Computed values

the reaction TiBr* → Ti* + Br* on Si-terminated C54-TiSi2(111) precovered with 8.8 Si per nm² (surface cell area 1.36 nm²) was studied in optB88-vdW//rev-vdW-DF2 (remark: this method puts whole depositions too far uphill), where its reaction energy at infinite separation of the adsorbed species equals 0.88 eV.